Computed values

[GW (G0W0@HSE06)] InGa5BP7 (space group R3m), on the lattice of InGa5BAs7: calculated minimum direct band gap = 0.878 eV
[DFT (PBEsol)] AlPO2Se2 (space group P1, no. 1): softest optical mode frequency at q = 0 (negative if unstable) = 66.43 1/cm, mean clamped-ion dielectric constant = 4.258, long-wavelength refractive index n_∞ averaged over polarisation directions = 2.063
[DFT (r2SCAN)] Am-Bi compound AmBi (space group R-3m, no. 166): volume = 34.8 Å3/atom
[PET-OMAD-S (machine-learned potential)] K2PdS2 (potassium palladium sulfide) (space group Cmc21, no. 36): Debye temperature Θ_D from the average sound velocity = 237.1 K